DFT results

Task: estimate the DFT-PBEsol result for FePt2Co in R-3m (remark: doubtful).
Answer: formation energy -0.1 eV/atom

Q: What does rVV10 give for Zr3S4Se2 in P-3m1?
A: The volume is 24 Å³/atom.